Computed values

According to LAK, Al in place of Hf in a stack of (001) monoclinic HfO2 between (001) Ti3AlC electrodes (in the m-HfO2 dielectric, 8.5 Å from the terminating plane of the electrode at interface 2, first shell of 7 O, density per area 7.5×10¹³ cm⁻²) (remark: one site in one model; far spins add noise; not checked against measurements) has an E_f at the electrode Fermi level, relative to fcc Al and hcp Hf of 1.73 eV. According to B2GP-PLYP-D3(BJ)//ωB97X-D3(BJ), the gas-phase dissociative electron attachment e⁻ + MoPhCl5 → MoCl5⁻ + Ph (remark: not checked against measurements) has a thermodynamic energy threshold E_thr at 0 K of -2.80 eV. According to rev-vdW-DF2, solid Ta2(OiPr)8(OMe)2 (P-1 molecular crystal with 1 formula unit in the primitive unit cell) has an average Ta–O bond length of 2.000 Å, a mean bridged Ta-Ta distance of 3.499 Å, a closest intermolecular C···H contact of 2.82 Å, a closest intermolecular H···H contact of 2.25 Å and a closest intermolecular C···C contact of 3.74 Å. According to HSE06 on r2SCAN geometries, an In atom (with a share of the trapped electrons; neighbours O at 2.05, 2.10, 2.15 and 2.22 Å; nearest metal In at 2.81 Å; 5.82 Å from the defect) at an O vacancy holding one H (charge -1; as H on metal; the missing O was bonded to 2 Ga and 1 Zn; nearest metals Ga at 1.8 Å, Zn at 2.0 Å, Ga at 2.8 Å, Zn at 3.1 Å and Zn at 3.6 Å) in underdense amorphous InGaZnO4 of density 5.24 g/cm³ (remark: such values missed their lab check, which had only other elements; a learned potential made the glass; it may ionize in a larger cell; metals trap two of the electrons, and in HSE06 such forms are almost never as stable as charge +1; the sign means little, as η is near 1) has a QCC C_Q for In-115 of -195 MHz and an EFG asymmetry parameter η of 0.95. According to rev-vdW-DF2, the TiSi2(131) surface step CH3CH2CH3(ad) → CH3CHCH3(ad) + H(ad) (Strukturbericht C54, Si/Ti-terminated, cell edges a < b < c) has a transition-state C–H bond length for the bond being broken of 1.73 Å, an imaginary frequency of the transition state (magnitude, rigid slab) of 421 cm-1, a Bader charge on the adsorbate in the transition state (net) of -0.66 e and an E_ZPE(TS) − E_ZPE(IS) of -0.20 eV. At the r2SCAN+rVV10//rev-vdW-DF2 level, the reaction MoH2Cp2* → MoH2(cyclo[CCHCHCHCH])(Cp)* + H* on Mo(110) precovered with 11.4 H per nm² (lateral cell area: 1.75 nm²) (remark: the same calculation in rev-vdW-DF2 missed its lab check on clean surfaces' barriers; the barrier may be far too high, as the path may not begin at the reactant's lowest pose; the clean surface's value is doubtful) shows an ETS(covered) − ETS(clean), both relative to the gas phase of 1.29 eV. According to r2SCAN+rVV10, the ligand transfer F* + SiCl2(CH3)2 → Cl* + SiFCl(CH3)2, which hands Cl to a top Al atom (originally bonded to 5 F) on (01-12) surface of α-AlF3 at its pentacoordinate site (A = 1.92 nm² per surface cell) has a Bader charge of the reacting Al at the TS of 2.65 e, a Bader charge of the reacting F at the TS of -0.88 e, a Bader charge of the reacting Si at the TS of 2.90 e and a Bader charge of the reacting Cl at the TS of -0.76 e. According to r2SCAN-D4//ωB97X-D3(BJ), the reactant complex of the gas-phase reaction Ru(C2H5)Cp(CO) + Si(OH)(CH3)(OSiH3)2 → RuH(OSi(CH3)(OSiH3)2)(C2H5)Cp(CO) (singlet; second reactant: a molecular model of a silanol beside a methyl; surface modeled: a low-k organosilicate) (remark: not checked against measurements) has a H(298 K) − ΣH(free reactants, 298 K) of -44.8 kJ mol⁻¹.